- aqueous equilibrium [Ni(C2H3O2)2(H2O)3] + C2H3O2⁻ ⇌ [Ni(C2H3O2)3(H2O)3]⁻, ligand, in any protonation state: acetate: PBE0-D3(BJ)/SMD//B3LYP-D4 with no outer waters (remark: the same calculation in ωB97M-V/SMD missed its lab check; the method's mean absolute error on like measurements is 10.0 log units) lg K for complex formation at 25 °C 4.1
- reaction Co(Me-amd)2* → Co(CH3NC(CH2)NCH3)(Me-amd)* + H* on Si-terminated CoSi2(111) precovered with 8.1 H per nm², 1.49 nm² cell, Me-amd: N,N'-dimethylacetamidinate: r2SCAN+rVV10//rev-vdW-DF2 (remark: the same calculation in rev-vdW-DF2 missed its lab check on clean surfaces' barriers; the layer has a lower arrangement that the search missed; may be bound too weakly, as this method favours another spin) transition-state level on the energy profile, with the gas-phase reactant as zero -2.67 eV